1. Ni15CuAl4 [No. 123], neutral Ni vacancy (VNi), site 4i at 0 0.5 0.1, Ni-rich: DFT-r2SCAN formation energy 1.6 eV
2. c-boron nitride, C–O complex (CN–ON): DFT-HSE06 transition level above valence band (+1/0) 0.29 eV, transition level below conduction band (+1/0) 5.50 eV
3. SrCoSi [No. 129]: r2SCAN+rVV10 exfoliation energy 56.7 meV/Å², exfoliation energy 142 meV/atom, layer states at Fermi level 0.85 per eV per atom, layer work function 2.85 eV, layer thickness between outermost nuclei 5.28 Å
4. Ba2ZnN2 [No. 139], Li dopant on a Zn site (LiZn): r2SCAN with HSE06 band edges unpaired electrons (charge 0) 1, unpaired electrons (charge -1) 0.00
5. ordered Mg0.5Zn0.5Se [No. 33], Al dopant on a Mg site (AlMg): DFT-HSE06 transition level above valence band (+1/0) 3.08 eV, transition level below conduction band (+1/0) 0.04 eV
6. NaNpO2(CO3) [No. 31], (010)-oriented surface, terminated by NaO2 over O, from the bulk band edges: DFT-r2SCAN electron affinity 2.4 eV
7. tantalum diselenide (TaSe2) [No. 187]: r2SCAN+rVV10 theoretical layer band gap 0.00 eV
8. ScIn(PO4)2(100) slab [No. 119], terminated by 2 O over ScInP2O4, from the bulk band edges: DFT-HSE06 electron affinity 3.2 eV